Calculated properties

Heusler Co₂MnGa, ε_[111] = +3%, uniaxial by LDA -> volume 11.0 Å³ per atom
V₅Ru in Cmmm, +1.5% (100) biaxial strain by SG4 -> volume 13.1 Å³ per atom
SnCd₄Se₂Te₃ in R3m by TASK -> density of states within about 0.2 eV of the Fermi level 0.121 states/eV per atom
Sn₇Se₄Te₃ in R3m by PBEsol -> volume 28.3 Å³ per atom
Ba2SH2 in P-3m1 by PET-OMAD-S (machine-learned potential) -> lowest optical phonon at the zone centre (negative if imaginary) 69.62 cm⁻¹
Ti₃S₂Se₄ in P3̄m1 by r²SCAN+D3(BJ) -> volume 20.8 Å³ per atom
Sn4S3Te in C2/m by LDA -> energy of formation -0.56 eV per atom
CdZn4Se4Te in Imm2, at 1 GPa by HSE06 -> lowest optical phonon at the zone centre (negative if imaginary) 36.84 cm⁻¹
SrLaIr4Ge4 in Cmmm by MACE-MPA-0 (machine-learned potential) -> bulk modulus 101 GPa
HgCd₅Se₂Te₄ in P3m1 by TM (remark: doubtful: the gap is so narrow that the bands may be inverted) -> mean electron mass 0.05 electron masses
La₄SeS₃Cl₄ in Pm by r2SCAN -> mean electronic relative permittivity 5.834, long-wavelength refractive index (mean over directions) 2.415
Ti₄Co₇Ni in P2/m by HSE03 -> calculated band gap 0.00 eV
FeCu2Sn4 in I4/mmm by optB86b-vdW (remark: doubtful: it includes the strain energy of another functional's geometry) -> energy of formation 0.17 eV per atom
Mg3Hf3NiPd5 in Cmm2, at 4 GPa by vdW-DF3-opt2 -> density of states within about 0.4 eV of the Fermi level 0.604 states/eV per atom
Hg₂Mg₂S₃Se in Pmm2 by AM05 -> calculated smallest direct gap 0.892 eV
shandite-type Ni₃In₂Se₂, -2.25% biaxial strain in (112̄0), no Poisson relaxation by optB88-vdW -> calculated band gap 0.00 eV
NaLiBe₂Sb₂ in P3̄m1 by GW (G0W0@HSE06) -> calculated band gap 1.64 eV
Ti₃S₃Se₂Te in R3 by rVV10 -> energy of formation -1.20 eV per atom
CdZn4SeTe4 in R3m, +1.2% biaxial strain in the (10-10) plane by PBEsol (remark: without LO-TO splitting) -> top optical phonon 214 cm⁻¹
BaSrZr2O6 in R3 by rigid-ion Morse (force field) -> volume 16.1 Å³ per atom
NaMgAs in P6̄m2 by HSE06 -> calculated band gap 0.45 eV
Mg4Cu3AgAl4 in P2/m by SevenNet-0 (machine-learned potential) -> shear modulus (Hill average) 24.45 GPa, Young's modulus (Hill average) 66.24 GPa, highest zone-centre vibration of the computed cell 398.8 cm⁻¹, energy of mixing from MgCuAl and MgAgAl in the Imma structure 0.724 meV/atom, Poisson's ratio (Hill average) 0.355, longitudinal speed of sound in a polycrystal 5.087 km/s
Rb₂AuAgTe₂ in C2/m by r²SCAN+D4 (remark: doubtful: it includes the strain energy of another functional's geometry) -> energy of formation -0.71 eV per atom
HfTi3C4 in Cmmm by PBEsol -> resistivity at 300 K 14.3 μΩ cm